Simulation summary

wurtzite-structure AlN with 33.3% of its cation sites occupied by In ((0001) film, εxx = εyy = +3%, single SQS cell (Al32In16N48)) was studied in r²SCAN+rVV10, where its V per cation equals 24.72 Å3, its c/a ratio equals 1.534, its internal parameter u averaged over the cell equals 0.3891 and its mean biaxial stress (tension positive) equals 10.4 GPa.

Within r²SCAN+rVV10, polar Pca2₁ Hf0.5Zr0.5O2 with cation-site fractions of 12.5% Sc and 12.5% Nb (cell relaxed to zero stress, single Hf12Zr12Sc4Nb4O64 SQS, all units switched together via the tetragonal structure) is found to have a VTS per cation of 33.27 Å3 and a calculated band gap (at the transition state) of 3.67 eV.